{"compound": "O₂Ti-II", "system": "uniaxially strained by -2% along [010]", "method": "DFT (PBE)", "distance from titanium to the furthest atom in its first coordination sphere [angstrom]": 2.100, "average strain perpendicular to the loading direction [%]": 0.589}